Simulation summary

V_O–H complex with a single H in low-density a-InGaZnO₄ (density 5.53 g/cm³), at E_F = E_CBM, against ½O₂ and ½H₂
functional: DD-PBE0
remark: a learned potential made the glass; not checked against measurements
standard deviation of the site-dependent formation energy for the charge state q = +1: 0.40 eV